r2SCAN predicts that the (110) surface plane of Cd₂SSe (I4₁/amd, no. 141) (film thickness 3.9 Å) has an average distance from each atom to its closest neighbor of 2.523 Å, a z_max − z_min of the slab's atomic positions of 2.486 Å and a shortest interatomic distance of 2.497 Å.
r2SCAN gives the (100) surface plane of Ga₂Ni₅Si (I4/mmm, no. 139) (film thickness 3.6 Å) an average distance from each atom to its closest neighbor of 2.337 Å, a z_max − z_min of the slab's atomic positions of 2.359 Å and a shortest interatomic distance of 2.250 Å.